Computed values

compound, system, method, remark, "highest energy along the proposed pathway minus the clean-surface value, both relative to the gas phase [eV]"
reaction Rh(acac)(cod)* → Rh(cod)* + acac* on Rh(211) precovered with 5.6 Al per nm², "1.78 nm² cell, acac: acetylacetonate, cod: 1,5-cyclooctadiene", optB88-vdW//rev-vdW-DF2, the same calculation in rev-vdW-DF2 missed its lab check on clean surfaces' barriers; the clean surface was searched harder than the layer; no saddle was found on the path, -0.16